| Compound | Space group | System | Functional | Result |
|---|---|---|---|---|
| Sc2BiTe | C2/m | - | HISS+SOC | electronic DOS in a window of about ±0.4 eV centered on the Fermi energy 0.447 states/eV per atom |
| WCo | R-3m | (11-20) surface, 6.7 Å film | PBEsol | electronic DOS in a window of about ±0.2 eV centered on the Fermi energy 1.238 states/eV per atom; spin polarisation of the electronic states near the Fermi level -11.85 %; maximum atom-resolved spin moment 0.850 μ_B |